PbRuO3 (space group P21/m, No. 11) by HSEsol => volume 12.9 Å³ per atom
zinc-blende gallium nitride, -2.4% uniaxial strain along [110] by Tersoff (force field) => energy relative to the unstrained cell 5.282 meV/atom, uniaxial stress, positive in tension -6.135 GPa
Zn5CdGeO8 (space group Immm, No. 71) by rSCAN => calculated smallest direct gap 1.231 eV
Sc3PtMn2 (space group P4/mmm, No. 123) by r2SCAN meta-GGA => density of states within about 0.2 eV of the Fermi level 0.944 states/eV per atom, spin polarisation near the Fermi level -32.94 %, shear modulus (Hill average) 39.08 GPa, Young's modulus (Hill average) 100.8 GPa, elastic constant C11 124.3 GPa, elastic constant C12 66.48 GPa
EuCuBi (space group P63/mmc, No. 194) by DFT (PBEsol) => energy of formation -0.55 eV per atom
TiNiAl4 (space group I212121) by DFT (PBEsol) => volume 14.6 Å³ per atom
TiZr3S4Se4 (space group P3m1), +0.5% uniaxial strain along [1-100] by TASK => calculated band gap 0.82 eV
AgCu2O4 (space group Imma, No. 74), -1% biaxial strain in the (010) plane by PET-OMat-S (machine-learned potential) => volume 13.0 Å³ per atom
PbGeTeO6 (space group P312, No. 149) by HSE06 hybrid DFT => energy of formation -1.37 eV per atom
Sr6SbP5 (space group P31m, No. 157) by HSE06 hybrid DFT => volume 30.0 Å³ per atom
C3H5N3O4 (space group Cc), at 6 GPa by HSE06+BSE => binding energy of the lowest direct exciton 3.435 eV, energy of the lowest bright exciton 3.849 eV
lithium hexafluoroplumbate (Li2PbF6) (space group R3, No. 146) by HSEsol => calculated smallest direct gap 5.715 eV
Li2TeCl6 (space group P-31m, No. 162), P-31m order with 33% unlike pairs by vdW-DF3-opt1 => energy relative to the P-31m order with 67% unlike pairs 328.4 meV/atom
YbPd5Al2 (space group I4/mmm, No. 139) by MVS (remark: 4f levels left out) => calculated band gap 0.00 eV
TiCo4Pt (space group F-43m) by PBEsol+DMFT => largest lasting moment of a d shell in the paramagnet 0.635 μB, largest instantaneous moment of a d shell 1.607 μB, mass enhancement of the quasiparticles 1.930
Sc2FeTl4Sn2 (space group I4/mmm) by AM05 => net moment 0.14 μB per atom